DFT results

Task: estimate the r2SCAN result for an In atom (bonded to 5 O; to 4 O without the defect; 2.88 Å from the defect) at interstitial H (charge -1; as H on metal; nearest metals In at 1.8 Å, Ga at 2.7 Å, Zn at 2.9 Å, Ga at 2.9 Å and In at 2.9 Å) in a-InGaZnO4 obtained at a quenching rate of 3 K ps⁻¹ (remark: not checked against measurements; a learned potential made the glass; usually not the lowest form at this charge; includes a lasting rearrangement of the glass; without the cell's charged background, about 0.2 eV higher per unit of positive charge; with the core hole its sign may differ).
Answer: initial-state In 1s binding-energy shift (relative to its element's mean in the defect-free film) 0.14 eV and initial-state In 1s binding-energy shift (relative to the same atom without the defect) -0.29 eV